| Compound | Space group | Case | Theory | Result |
|---|---|---|---|---|
| wurtzite GaN | P63mc | Ca on Ga's site next to S on N's site, charge +1, spin 1/2, about Cs symmetry, nucleus: Ga with 4 N at 1.93 to 1.95 Å, 4.64 Å from the atom with the most spin, mean of 2 alike | HSE | quadrupole coupling eQVzz/h of ⁶⁹Ga -5.19 MHz; field-gradient asymmetry η 0.53; net spin on the atom (in its Voronoi cell) 0.004 electrons; net p spin on the atom (in its PAW sphere) 0.004 electrons; net d spin on the atom (in its PAW sphere) 0.002 electrons |
| β-Ga2O3 | C2/m | Fe on Ga's site next to N on O's site, charge +1, spin 5/2, on the Ga site with 6 O at a mean 2.00 Å and the O site with 3 Ga at a mean 1.87 Å, about Cs symmetry, nucleus: Ga with 3 O at 1.83 to 1.86 Å and 1 N at 1.96 Å, 3.39 Å from the atom with the most spin, mean of 2 alike | PBEsol on HSE06 geometries | quadrupole coupling eQVzz/h of ⁶⁹Ga -20.2 MHz; net spin on the atom (in its Voronoi cell) 0.008 electrons |